When a Si vacancy near the interface of nitrided SiO2 on Si0.75Ge0.25(110) strained to Si (8.5 Å into the Si0.75Ge0.25 from interface 1, at a site bonded to 3 Ge + 1 Si) is calculated with HSE06 hybrid DFT (remark: one site in one model; one charge is only metastable; this method missed its lab check), the position of the vertical -2 → -3 level above the top of the valence band of Si₀.₇₅Ge₀.₂₅ is 1.28 eV, the relaxation energy after the vertical transition from charge -2 to -3 is 0.14 eV, the position of the vertical -3 → -2 level above the top of the valence band of Si₀.₇₅Ge₀.₂₅ is 1.00 eV, the relaxation energy after the vertical transition from charge -3 to -2 is 0.14 eV and the configuration coordinate displacement ΔQ for the -2/-3 transition is 3.3 amu^½ Å.